First-principles data

| crystal | symmetry | method | result |
|---|---|---|---|
| Ac2CeK3Se6 | C2/m | r2SCAN+rVV10 | average Bader charge of K 0.80 e; average Bader charge of Ce 1.83 e; average Bader charge of Ac 2.00 e; average Bader charge of Se -1.37 e |
| CrFe4Ga | Imma | r2SCAN meta-GGA | DOS at the Fermi level 0.61 per eV per atom |